Q: What does LAK on r2SCAN geometries give for an O atom (neighbours Ga at 1.85 Å (which has 3 O), Ga at 1.88 Å (4 O), In at 2.27 Å (5 O); 2.92 Å from the defect) at an O vacancy (charge +1; the missing O was bonded to 2 Ga and 1 Zn; nearest metals Ga at 1.7 Å, Ga at 1.9 Å, Zn at 2.3 Å, Ga at 3.6 Å and In at 3.8 Å) in low-density a-InGaZnO4 (ρ = 4.75 g/cm³) (remark: not checked against measurements; a learned potential made the glass; this form is never the stable one in HSE06)?
A: The isotropic ¹⁷O hyperfine coupling is -48.0 MHz, the principal ¹⁷O hyperfine value (smallest in size) is -37.7 MHz, the principal ¹⁷O hyperfine value (middle in size) is -38.0 MHz and the principal ¹⁷O hyperfine value (largest in size) is -68.2 MHz.